LaIr3B (space group Cm) by r2SCAN meta-GGA -> volume 15.8 Å³/atom
Rb2BaSn2O6 (space group I4/mmm) by r2SCAN meta-GGA -> volume 17.6 Å³/atom
W3BeB3 (space group Cmcm), (114) surface by r2SCAN meta-GGA -> surface energy 2.66 J/m2
(11-1)-oriented monoclinic RhBi2 surface by r2SCAN meta-GGA -> work function 4.02 eV